First-principles data

According to PBEsol, AgSb₃Te₄ [I4/mmm] has a calculated electronic band gap of 0.00 eV.